Simulation summary

At the r2SCAN-D4/SMD//B3LYP-D4 with no outer waters level, the aqueous conversion of [GaF3(OH)(H2O)2]⁻ (octahedral, singlet) to [GaF3(OH)]⁻ (tetrahedral, singlet) (water in the balanced reaction taken as liquid) (remark: not checked against measurements) shows a standard ΔG at 25 °C of -29.2 kJ mol⁻¹.
According to LC-ωPBE-D3(BJ)/SMD//B3LYP-D4 with no outer waters, the aqueous conversion of [Ce(HSO4)(H2O)7]²⁺ (square antiprismatic, doublet, ligand bound by 1 sulfuryl O, protonated at sulfuryl O) to [Ce(HSO4)(H2O)7]²⁺ (capped square antiprismatic, doublet, ligand bound by 2 sulfuryl O, protonated at sulfuryl O) (ligand, in any protonation state: sulfate) (remark: not checked against measurements) has a standard ΔG at 25 °C of 7.8 kJ mol⁻¹.
At the ωB97M-V/SMD//B3LYP-D4 with no outer waters level, the aqueous conversion of [FeF3(H2O)3] (octahedral, sextet) to [FeF3(H2O)2] (trigonal bipyramidal, sextet) (water in the balanced reaction taken as liquid) (remark: not checked against measurements) shows a standard ΔG at 25 °C of 9.1 kJ mol⁻¹.
According to ωB97M-V/SMD//B3LYP-D4 with no outer waters, the aqueous conversion of [Cu(C6H5O2)(H2O)3]⁺ (square pyramidal, doublet, ligand bound by 1 phenolic O and 1 phenolic OH, protonated at coordinated phenolic O) to [Cu(C6H5O2)(H2O)5]⁺ (octahedral, doublet, ligand bound by 1 phenolic O, protonated at phenolic O) (balanced by liquid water; ligand, in any protonation state: catecholate) (remark: not checked against measurements) has a standard ΔG at 25 °C of 12.1 kJ mol⁻¹.
At the ωB97M-V/SMD//B3LYP-D4 with no outer waters level, the aqueous conversion of [In(NH3)2(OH)(H2O)3]²⁺ (distorted octahedral, singlet) to [In(NH3)2(OH)(H2O)4]²⁺ (pentagonal bipyramidal, singlet) (water in the balanced reaction taken as liquid) (remark: not checked against measurements) shows a standard ΔG at 25 °C of 21.9 kJ mol⁻¹.
At the r2SCAN-D4/SMD//B3LYP-D4 with no outer waters level, the aqueous conversion of [WO2Cl(OH)(H2O)2] (distorted octahedral, singlet) to [WO2Cl(OH)(H2O)] (trigonal bipyramidal, singlet) (balanced by liquid water) (remark: not checked against measurements) shows a standard ΔG at 25 °C of 18.8 kJ mol⁻¹.
According to LC-ωPBE-D3(BJ)/SMD//B3LYP-D4 with no outer waters, the aqueous conversion of [ZrF2(H2O)6]²⁺ (dodecahedral, singlet) to [ZrF2(H2O)5]²⁺ (capped trigonal prismatic, singlet) (water in the balanced reaction taken as liquid) (remark: not checked against measurements) has a standard ΔG at 25 °C of -1.4 kJ mol⁻¹.
According to ωB97M-V/SMD//B3LYP-D4 with no outer waters, the aqueous conversion of [Mg(H3SiO4)(H2O)5]⁺ (octahedral, singlet, ligand bound by 1 O, protonated at O ×3) to [Mg(H3SiO4)(H2O)4]⁺ (trigonal bipyramidal, singlet, ligand bound by 1 O, protonated at O ×3) (balanced by liquid water; ligand, in any protonation state: silicate) (remark: not checked against measurements) has a standard ΔG at 25 °C of 3.7 kJ mol⁻¹.
According to LC-ωPBE-D3(BJ)/SMD//B3LYP-D4 with no outer waters, the aqueous conversion of [Cu(CN)(H2O)3] (roughly tetrahedral, singlet, ligand bound by 1 C) to [Cu(CN)(H2O)2] (trigonal planar, singlet, ligand bound by 1 C) (balanced by liquid water; ligand, in any protonation state: cyanide) (remark: not checked against measurements) has a standard ΔG at 25 °C of -8.8 kJ mol⁻¹.
According to ωB97M-V/SMD//B3LYP-D4 with 12 explicit outer waters and a learned potential's vibrations, the aqueous conversion of [Zn(CH2N5)(OH)(H2O)2] (tetrahedral, singlet, ligand bound by 1 ring N) to [Zn(CH2N5)(OH)(H2O)4] (octahedral, singlet, ligand bound by 1 ring N) (balanced by liquid water; ligand, in any protonation state: 5-aminotetrazolate) (remark: not checked against measurements; unsure by about 10 kJ/mol) has a standard ΔG at 25 °C of 6.0 kJ mol⁻¹.
At the r2SCAN-D4/SMD//B3LYP-D4 with no outer waters level, the aqueous conversion of [Cu(C4H5NO4)(H2O)]⁻ (distorted T-shaped, singlet, ligand bound by 1 amine N and 1 carboxyl O) to [Cu(C4H5NO4)]⁻ (T-shaped, singlet, ligand bound by 1 amine N and 2 carboxyl O) (balanced by liquid water; ligand, in any protonation state: iminodiacetate) (remark: not checked against measurements) shows a standard ΔG at 25 °C of 0.3 kJ mol⁻¹.
At the LC-ωPBE-D3(BJ)/SMD//B3LYP-D4 with no outer waters level, the aqueous conversion of [Bi(H2O)8]³⁺ (square antiprismatic, singlet) to [Bi(H2O)7]³⁺ (capped trigonal prismatic, singlet) (water in the balanced reaction taken as liquid) (remark: not checked against measurements) shows a standard ΔG at 25 °C of 12.3 kJ mol⁻¹.
At the r2SCAN-D4/SMD//B3LYP-D4 with no outer waters level, the aqueous conversion of [Hf(SO4)2(H2O)4] (dodecahedral, singlet, ligand bound by 4 sulfuryl O) to [Hf(SO4)2(H2O)6] (square antiprismatic, singlet, ligand bound by 2 sulfuryl O) (balanced by liquid water; ligand, in any protonation state: sulfate) (remark: not checked against measurements) shows a standard ΔG at 25 °C of 17.3 kJ mol⁻¹.
According to r2SCAN-D4/SMD//B3LYP-D4 with no outer waters, the aqueous conversion of [Cu(C4H13N3)(H2O)2]²⁺ (square pyramidal, doublet, ligand bound by 3 amine N) to [Cu(C4H13N3)(H2O)]²⁺ (square planar, doublet, ligand bound by 3 amine N) (balanced by liquid water; ligand, in any protonation state: diethylenetriamine) (remark: not checked against measurements) has a standard ΔG at 25 °C of 11.0 kJ mol⁻¹.
At the PBE0-D3(BJ)/SMD//B3LYP-D4 with no outer waters level, the aqueous conversion of [Zn(C2H4NO2)(OH)(H2O)3] (octahedral, singlet, ligand bound by 1 amine N and 1 carboxyl O) to [Zn(C2H4NO2)(OH)(H2O)2] (trigonal bipyramidal, singlet, ligand bound by 1 amine N and 1 carboxyl O) (balanced by liquid water; ligand, in any protonation state: glycinate) (remark: not checked against measurements) shows a standard ΔG at 25 °C of -14.4 kJ mol⁻¹.
At the LC-ωPBE-D3(BJ)/SMD//B3LYP-D4 with no outer waters level, the aqueous conversion of [Ti(C7H4O3)(OH)2(H2O)2] (distorted octahedral, singlet, ligand bound by 1 carboxyl O and 1 phenolic O) to [Ti(C7H5O3)(OH)3] (trigonal bipyramidal, singlet, ligand bound by 1 carboxyl O and 1 phenolic O, protonated at carboxyl O) (balanced by liquid water; ligand, in any protonation state: salicylate) (remark: not checked against measurements) shows a standard ΔG at 25 °C of 5.7 kJ mol⁻¹.